Crystal; System; Functional; Remark; Result
O (interstitial) at the (110) RuAl // (0001) Ti coincidence interface; solute coverage 1 atom per 1.26 nm², 10:18 coincidence cell, 5.3° rotation, Ti strained -2.2% and -4.2%; r²SCAN; "not checked against measurements; an idealized interface, with no sites tried inside the Ti; a lower, rearranged form isn't counted; the conductor would break within itself first"; E_seg,FS (interstitial site in bulk RuAl, solute on the RuAl fracture surface, negative if favourable) -2.29 eV
interstitial O at the coincidence interface of RuAl(110) with N-terminated TiN(111); 1 solute per 1.64 nm², 13:21 surface unit cell match, twist angle 11.3°, TiN strain 1.7% and -1.2%; r²SCAN; "not checked against measurements; an idealized interface, with no sites tried inside the TiN; the host has moments that may be an artifact"; E_seg,FS (interstitial site in bulk RuAl, solute on the RuAl fracture surface, negative if favourable) -2.23 eV
interstitial H at the RuAl(110)/Si-terminated 3C-SiC(111) interface; 1 solute per 1.64 nm², 13:20 surface unit cell match, twist angle 16.1°, SiC strain 0.8% and -1.3%; r²SCAN; "not checked against measurements; an idealized interface, with no sites tried inside the SiC; includes a transfer of charge that parted faces wouldn't have"; E_seg^FS, interstitial solute from bulk RuAl to the SiC fracture surface (negative = bound) -1.88 eV